compound; symmetry; case; method; remark; result
SnGe6Si; P3m1; external pressure of 0.5 GPa; PBEsol; without LO-TO splitting; highest phonon wavenumber at q = 0 (without LO–TO splitting) 362 cm⁻¹
ScInAl2N4; Cm; -; r2SCAN; -; average volume per atom 10.2 Å³ per atom
CaPdAg4; F-43m; +1% isotropic strain within the (111) plane; PBEsol; -; lowest zone-center optical phonon frequency (negative if imaginary) 34.45 cm⁻¹
ScCu4Cd; F-43m; -; r2SCAN; -; near-Fermi-level density of states (DOS, window half-width ≈ 0.2 eV) 0.466 states/eV per atom
HfMoS3Te; P3m1; external pressure of 2 GPa; HSE12s; -; computed Eg 0.00 eV
CaPtGa; P6_3/mmc; -; PBEsol; -; "near-Fermi-level density of states (DOS, window half-width ≈ 0.2 eV) 0.621 states/eV per atom; direction-averaged Drude plasma frequency 6.181 eV; ab-plane unscreened plasma frequency 6.604 eV; ωp ∥ c 5.233 eV; orientation-averaged ρλ product 9.589 10⁻¹⁶ Ω m²; in-plane ρλ product 8.388 10⁻¹⁶ Ω m²"
Sr2Au4ZnAgAl4; C2/m; external pressure of 1 GPa; HSE06; -; computed Eg 0.00 eV
TiNiGe; Pnma; +0.75% isotropic strain within the (001) plane; AM05; -; average volume per atom 13.6 Å³ per atom
Ti2B; R3m; -; r2SCAN; -; near-Fermi-level density of states (DOS, window half-width ≈ 0.2 eV) 0.668 states/eV per atom
Ta4Pd; Fmmm; -; PBEsol; without LO-TO splitting; highest phonon wavenumber at q = 0 (without LO–TO splitting) 186 cm⁻¹
TeSe2; R-3m; under uniaxial strain of +0.5% in the [1-100] direction; HSE06+D3; -; average volume per atom 28.2 Å³ per atom
As2Se3; C2/m; under uniaxial strain of -1.5% in the [010] direction; r2SCAN+D3(BJ); -; lowest zone-center optical phonon frequency (negative if imaginary) 44.12 cm⁻¹